formula  symmetry  case  theory  shortest Hg···Hg pair distance d_min [Å]
Ag7HgAl4  P1  two dopants in close proximity  r²SCAN  2.992